Simulation summary

Si–O scission by H3PO4(aq) in the SiF3-OAs(OH)2 cluster representing As-doped oxide (associative attack at 1 molar etchant, with 3 more water molecules included explicitly) was studied in ωB97M-V/SMD//B3LYP-D4 (remark: this method missed its lab check; the change with temperature is unreliable), where its Gibbs energy barrier at 80 °C (largest rise from the reactants or any minimum reached first) equals 58.1 kJ/mol, its log10 of the Eyring rate per bond in s⁻¹ (80 °C, 1 mol/L of etchant) equals 4.3, its Gibbs energy barrier at 160 °C (largest rise from the reactants or any minimum reached first) equals 76.8 kJ/mol and its log10 of the Eyring rate per bond in s⁻¹ (160 °C, 1 mol/L of etchant) equals 3.7.
Si–Si bond oxidation in SiH2(OH)-SiF3 (Si cluster model) by aqueous HO2⁻ (extra explicit H2O: 3, etchant: 1 mol/L, reaction type: multistep oxidation) was studied in ωB97M-V/SMD//B3LYP-D4 (remark: this method missed its lab check; the change with temperature is unreliable), where its Gibbs energy barrier at 80 °C (largest rise from the reactants or any minimum reached first) equals 38.3 kJ/mol and its log10 of the Eyring rate per bond in s⁻¹ (80 °C, 1 mol/L of etchant) equals 7.2.
the aqueous cleavage of the Si-O bond of SiF2-O in the ring SiF2O(SiH2O)3 (a cluster model of SiO2) by HF with H3O⁺ (3 further explicit waters, etchant at 1 mol/L, its parts already together, associative path) was studied in ωB97M-V/SMD//B3LYP-D4 (remark: this method missed its lab check; the change with temperature is unreliable), where its Gibbs energy barrier at 80 °C (largest rise from the reactants or any minimum reached first) equals 64.6 kJ/mol and its log10 of the Eyring rate per bond in s⁻¹ (80 °C, 1 mol/L of preassociated etchant) equals 3.3.
the aqueous cleavage of the Si-O bond of Si(OH)2-O in the ring Si(OH)2O(SiH2O) (a cluster model of strained SiO2) by HF with H3O⁺ (3 further explicit waters, etchant at 1 mol/L, its parts already together, associative path) was studied in ωB97M-V/SMD//B3LYP-D4 (remark: this method missed its lab check; the change with temperature is unreliable), where its Gibbs energy barrier at 80 °C (largest rise from the reactants or any minimum reached first) equals 46.6 kJ/mol and its log10 of the Eyring rate per bond in s⁻¹ (80 °C, 1 mol/L of preassociated etchant) equals 6.0.
Within ωB97M-V/SMD//B3LYP-D4, the In(OH)2(H2O)-OIn(OH)2(H2O) + HF2⁻ + NH4⁺ reaction (aqueous, In-O cleavage, In2O3 cluster model) (with 3 extra waters treated explicitly, 1 mol L⁻¹ preassembled etchant, metal first coordinates the incoming group) (remark: this method missed its lab check; the change with temperature is unreliable; rough, as its top isn't a saddle; the metal has fewer neighbors than in many solids, so may react far more easily than its film; the metal may hold too few waters; ωB97M-V's barriers on metals are below measured ones; forms with a further bridge, which can be much lower, were left out) is found to have a Gibbs energy barrier at 80 °C (largest rise from the reactants or any minimum reached first) of 47.7 kJ/mol and a log10 of the Eyring rate per bond in s⁻¹ (80 °C, 1 mol/L of preassociated etchant) of 5.8.
acid hydrolysis of the Ga–O bond in the Ga2O3 cluster model Ga(OH)2(H2O)-OGa(OH)2(H2O) by aqueous H3O⁺ (explicit solvation by 3 extra waters, 1 molar etchant, hydrolytic mechanism) was studied in ωB97M-V/SMD//B3LYP-D4 (remark: this method missed its lab check; the change with temperature is unreliable; the metal has fewer neighbors than in many solids, so may react far more easily than its film; the metal may hold too few waters; ωB97M-V's barriers on metals are below measured ones; forms with a further bridge, which can be much lower, were left out), where its Gibbs energy barrier at 80 °C (largest rise from the reactants or any minimum reached first) equals 36.9 kJ/mol, its log10 of the Eyring rate per bond in s⁻¹ (80 °C, 1 mol/L of etchant) equals 7.4, its Gibbs energy barrier at 160 °C (largest rise from the reactants or any minimum reached first) equals 54.1 kJ/mol and its log10 of the Eyring rate per bond in s⁻¹ (160 °C, 1 mol/L of etchant) equals 6.4.
Si–O bond cleavage in Si(OH)3-OAs(OH)2 (a cluster model of As-doped oxide) by HF2⁻ in aqueous solution (associative attack at 1 molar etchant, with 3 more water molecules included explicitly) was studied in ωB97M-V/SMD//B3LYP-D4 (remark: this method missed its lab check; the change with temperature is unreliable), where its Gibbs energy barrier at 80 °C (largest rise from the reactants or any minimum reached first) equals 64.2 kJ/mol and its log10 of the Eyring rate per bond in s⁻¹ (80 °C, 1 mol/L of etchant) equals 3.4.
F⁻ attack on SiH(OH)2–OSiH3 (molecular model of hydrogen silsesquioxane) in water with cleavage of the Si–O bond (associative attack at 1 molar etchant, with 3 more water molecules included explicitly) was studied in ωB97M-V/SMD//B3LYP-D4 (remark: this method missed its lab check; the change with temperature is unreliable), where its Gibbs energy barrier at 80 °C (largest rise from the reactants or any minimum reached first) equals 65.3 kJ/mol and its log10 of the Eyring rate per bond in s⁻¹ (80 °C, 1 mol/L of etchant) equals 3.2.
the aqueous cleavage of the Si-Si bond of Si(SiH3)F2-SiH3 (a cluster model of silicon) by water (3 further explicit waters, in pure water, associative path) was studied in ωB97M-V/SMD//B3LYP-D4 (remark: this method missed its lab check; the change with temperature is unreliable), where its Gibbs energy barrier at 80 °C (largest rise from the reactants or any minimum reached first) equals 88.6 kJ/mol, its log10 of the Eyring rate per bond in s⁻¹ (80 °C, in pure water) equals -0.2, its Gibbs energy barrier at 160 °C (largest rise from the reactants or any minimum reached first) equals 102.3 kJ/mol and its log10 of the Eyring rate per bond in s⁻¹ (160 °C, in pure water) equals 0.6.
Within ωB97M-V/SMD//B3LYP-D4, aqueous Si-Br scission on post-halogen-etch Si (Si(SiH3)3-Br cluster) with F⁻ as the attacking species (associative attack at 1 molar etchant, with 3 more water molecules included explicitly) (remark: this method missed its lab check; the change with temperature is unreliable; rough, as its top isn't a saddle) is found to have a Gibbs energy barrier at 80 °C (largest rise from the reactants or any minimum reached first) of 60.4 kJ/mol and a log10 of the Eyring rate per bond in s⁻¹ (80 °C, 1 mol/L of etchant) of 3.9.
Within ωB97M-V/SMD//B3LYP-D4, the NH3-assisted Ga-As hydrolysis step in aqueous etching of GaAs (modeled by the Ga(OH)2(H2O)-AsH2 cluster) (explicit solvation by 3 extra waters, 1 molar etchant, hydrolytic mechanism) (remark: this method missed its lab check; the change with temperature is unreliable; the metal has fewer neighbors than in many solids, so may react far more easily than its film; the metal may hold too few waters; ωB97M-V's barriers on metals are below measured ones) is found to have a Gibbs energy barrier at 80 °C (largest rise from the reactants or any minimum reached first, even off the path) of 89.9 kJ/mol and a log10 of the Eyring rate per bond in s⁻¹ (80 °C, 1 mol/L of etchant) of -0.4.
Sn–O bond cleavage in Sn(OH)2F-OSn(OH)3 (a cluster model of SnO2) by F⁻ in aqueous solution (extra explicit waters: 3, etchant: 1 M, path: new group binds to the metal first) was studied in ωB97M-V/SMD//B3LYP-D4 (remark: this method missed its lab check; the change with temperature is unreliable; the metal has fewer neighbors than in many solids, so may react far more easily than its film; the metal may hold too few waters; ωB97M-V's barriers on metals are below measured ones; forms with a further bridge, which can be much lower, were left out), where its Gibbs energy barrier at 80 °C (largest rise from the reactants or any minimum reached first) equals 52.1 kJ/mol and its log10 of the Eyring rate per bond in s⁻¹ (80 °C, 1 mol/L of etchant) equals 5.2.
the HF-assisted Si-O hydrolysis step in aqueous etching of SiO2 (modeled by the Si(OH)3-OSi(OH)3 cluster) (associative attack at 1 molar etchant, with 3 more water molecules included explicitly) was studied in ωB97M-V/SMD//B3LYP-D4 (remark: this method missed its lab check; the change with temperature is unreliable), where its Gibbs energy barrier at 80 °C (largest rise from the reactants or any minimum reached first) equals 104.4 kJ/mol and its log10 of the Eyring rate per bond in s⁻¹ (80 °C, 1 mol/L of etchant) equals -2.6.
Within ωB97M-V/SMD//B3LYP-D4, the aqueous cleavage of the Si-N bond of Si(NH2)F2-NH2 (a cluster model of silicon nitride) by HF (3 further explicit waters, etchant at 1 mol/L, associative path) (remark: this method missed its lab check; the change with temperature is unreliable; ωB97M-V's Si-N barriers are far below those from measured etch rates) is found to have a Gibbs energy barrier at 80 °C (largest rise from the reactants or any minimum reached first) of 52.0 kJ/mol and a log10 of the Eyring rate per bond in s⁻¹ (80 °C, 1 mol/L of etchant) of 5.2.
the Si-C bond-breaking step in wet etching of low-k SiCOH (modeled by the Si(CH3)2(OH)-CH3 cluster) by aqueous OH⁻ (3 additional explicit water molecules, 1 M etchant, direct pathway without adduct formation) was studied in ωB97M-V/SMD//B3LYP-D4 (remark: this method missed its lab check; the change with temperature is unreliable; B3LYP-D4 and ωB97M-V disagree, so the saddle may be misplaced), where its Gibbs energy barrier at 80 °C (largest rise from the reactants or any minimum reached first) equals 154.0 kJ/mol and its log10 of the Eyring rate per bond in s⁻¹ (80 °C, 1 mol/L of etchant) equals -9.9.
Within ωB97M-V/SMD//B3LYP-D4, Y-O bond breaking by H2O in the water-solvated Y(OH)2(H2O)-OY(OH)2(H2O) cluster model of Y2O3 (model with 3 extra explicit waters, bond hydrolysis in pure water) (remark: this method missed its lab check; the change with temperature is unreliable; rough, as its top isn't a saddle; the metal has fewer neighbors than in many solids, so may react far more easily than its film; the metal may hold too few waters; ωB97M-V's barriers on metals are below measured ones; forms with a further bridge, which can be much lower, were left out) is found to have a Gibbs energy barrier at 80 °C (largest rise from the reactants or any minimum reached first) of 39.1 kJ/mol, a log10 of the Eyring rate per bond in s⁻¹ (80 °C, in pure water) of 7.1, a Gibbs energy barrier at 160 °C (largest rise from the reactants or any minimum reached first) of 39.7 kJ/mol and a log10 of the Eyring rate per bond in s⁻¹ (160 °C, in pure water) of 8.2.